| compound | symmetry | case | functional | remark | result |
|---|---|---|---|---|---|
| NaAg3O2 (010) | Ibam, #72 | terminated by a half-occupied layer of Ag over O | r2SCAN meta-GGA | - | surface energy 0.74 J/m2 |
| BaZn(CN2)2 (100) | Pbca, #61 | terminated by Zn over N | r2SCAN meta-GGA | - | surface energy 0.45 J/m2 |
| monoclinic HfO2 | P2_1/c, #14 | (Lu_Hf–N_O) defect complex | HSE06 hybrid DFT | the host may rearrange around Lu_Hf–N_O(+3) | net spin moment (charge +3) 1 μB |
| InGaAs (11.1% In) | F-43m, #216 | random substitutional alloy | r2SCAN+rVV10 | - | volume 23.1 Å³/atom |